* SSeTl₄ (space group No. 12), -0.8% biaxial strain in the (010) plane: DFT-LDA DOS near EF (about ±0.2 eV) 0.101 states/eV per atom
* MoPd (space group No. 51): optB88-vdW DOS near EF (about ±0.2 eV) 0.843 states/eV per atom, avg. Fermi velocity vF 3.581 10⁵ m/s
* Fe₃Mo (space group No. 63): HLE17 (remark: doubtful) DOS near EF (about ±0.2 eV) 0.933 states/eV per atom, spin polarisation near the Fermi level 23.62 %, maximum site-projected spin moment 2.678 μB
* TiMoSe4 (space group Cm): r²SCAN+D3(BJ) DOS near EF (about ±0.2 eV) 0.542 states/eV per atom